Calculated properties

compound  system  functional  remark  result
O substituting for N in a stack of amorphous ZrO2 sandwiched between TiN(001) electrodes  4.2 Å inside the electrode from interface 1, at a site bonded to 6 Ti, 8.6×10¹³ per cm²  r2SCAN  one site in one model; not checked against measurements  formation energy at the electrode's Fermi level (against O2 molecules and N2 molecules) -1.78 eV
Y-for-Hf substitution in a metal-insulator-metal structure (TiN(111) electrodes, orthorhombic Hf0.5Zr0.5O2, 5.6 excess O per nm²)  2.9 Å from the electrode's outer plane at interface 1, at a site bonded to 7 O, 6.3×10¹³ per cm²  HSE06  one site in one model; run without spin; a hybrid's energy for a metal is a doubtful reference; not checked against measurements  formation energy at the electrode's Fermi level (against hcp Y and hcp Hf) -1.76 eV
an O vacancy in a stack of amorphous HfO2 between TiN(001) electrodes  9.2 Å from the electrode's outer plane at interface 1, in the amorphous HfO2, at a site bonded to 3 Hf, 8.6×10¹³ per cm²  r2SCAN  one site in one model; includes a wider rearrangement of the stack; a lone defect's would differ; not checked against measurements  formation energy at the electrode's Fermi level (against O2 molecules) 6.09 eV; scavenging energy to move this site's O into the electrode (negative if favourable) (between the electrode's inner atoms) 7.68 eV; scavenging energy to move this site's O into the electrode (negative if favourable) (in a vacancy of N that the electrode already has) 1.46 eV; energy to move this site's O to the nearer interface (negative if favourable) 1.91 eV
Si on Zr's site in a stack of orthorhombic Hf0.5Zr0.5O2 between W(001) electrodes with 6.0 more O per nm²  3.5 Å from the electrode's outer plane at interface 1, in the orthorhombic Hf0.5Zr0.5O2, at a site bonded to 7 O, 7.5×10¹³ per cm²  r2SCAN  one site in one model; the defect moves or rebonds away from this site; includes a wider rearrangement of the stack; not checked against measurements  formation energy at the electrode's Fermi level (against Si and hcp Zr) 3.89 eV
interstitial O in the stack W(110)/amorphous HfO2/W(110), with 6.2 additional O/nm²  1.3 Å from the electrode's outer plane at interface 1, 8.8×10¹³ per cm²  r2SCAN  one site in one model; includes a wider rearrangement of the stack; not checked against measurements  formation energy at the electrode's Fermi level (against O2 molecules) -4.01 eV
a Ti vacancy in a stack of amorphous HfO2 between Ti3AlC(001) electrodes  in the electrode's outer plane at interface 1, at a site bonded to 4 Al + 1 C + 1 O, 7.2×10¹³ per cm²  HSE06  one site in one model; includes a wider rearrangement of the stack; run without spin; a hybrid's energy for a metal is a doubtful reference; not checked against measurements  formation energy at the electrode's Fermi level (against hcp Ti) 2.76 eV
O_i in a supercell of m-HfO2(001) between TaN(001) electrode slabs  2.0 Å from the electrode's outer plane at interface 2, 7.5×10¹³ per cm²  HSE06  one site in one model; not checked against measurements  formation energy at the electrode's Fermi level (against O2 molecules) -5.67 eV